Compound & Space group & System & Functional & Result \\
\hline
Pt2Pd7 & P-31m & (11-20) surface, 7.1 Å film & MACE-MPA-0 (machine-learned potential) & γ$_{surf}$ 1.6 J m⁻² \\
Ta$_2$Ni$_4$AlGe$_5$ & I4/mmm, No. 139 & - & SCAN & density of states within about 0.4 eV of the Fermi energy 0.447 states/eV per atom \\